Calculations on a neutral palladium monovacancy (site 2 of 5) in RhPd$_{12}$Ag$_3$ (P4/mmm, no. 123) (32-atom cell) with DFT-PBEsol yield a D(E) averaged from about 0.4 eV below to about 0.4 eV above E$_F$ of 1.286 states/eV per atom, a spin polarization P close to the Fermi level of -4.07 %, a total spin moment per cell of 3.246 μB and a maximum spin magnetic moment on a single atom of 0.604 μB.

Calculations on a bismuth-on-sulfur substitution (site 4 of 4) in 6R-TaS$_2$ (1 in 16) with r2SCAN+D3(BJ) yield a D(E) averaged from about 0.4 eV below to about 0.4 eV above E$_F$ of 0.481 states/eV per atom.